First-principles data

| compound | symmetry | system | functional | volume per atom [Å3/atom] |
|---|---|---|---|---|
| SnHfO₄ | Cmmm | - | rev-vdW-DF2 | 12.6 |
| rock-salt SnAs | Fm-3m | at 4 GPa | PBE+D3(BJ) | 22.3 |
| InGa₅AlSb₇ | R3m | (101̄0)-plane biaxial strain: +0.8% | PET-MAD-S 1.6 (machine-learned potential) | 30.2 |
| In₂GaAlO₆ | P6̄m2 | (0001)-plane biaxial strain: -3% | DFT-LDA | 10.7 |
| ordered Ge₀.₅Si₀.₅O₂ | Cmmm | - | DFT-LDA | 8.5 |
| TlSe-type In₀.₅Ga₀.₅Se | I4/mcm | (100)-plane biaxial strain: -3% | PET-OMAD-S (machine-learned potential) | 23.7 |
| CuAlF₄ | Cmmm | under an applied pressure of 1 GPa | CHGNet 0.3.0 (machine-learned potential) | 12.0 |
| TiNi₄Al | F4̄3m | (001)-plane biaxial strain: -2.4% | DFT (PBEsol) | 11.6 |